Calculated properties

Sr2MnTeO6 (space group I4/m); PBEsol (remark: not the ground state; without LO-TO splitting); highest phonon wavenumber at q = 0 (without LO–TO splitting): 571 cm^-1
Sc3As2S (space group P-3m1, No. 164), +1.2% biaxial strain in the (0001) plane; LDA; average volume per atom: 18.6 Å^3/atom